DFT results

Q: What does r2SCAN+D3(BJ)-ATM+SOC give for ordered PtTe0.5S1.5 (P-3m1, no. 164) (remark: doubtful: it includes the strain energy of another functional's geometry)?
A: The mixing enthalpy with respect to P-3m1 PtS2 and P-3m1 PtTe2 is 31.01 meV per atom.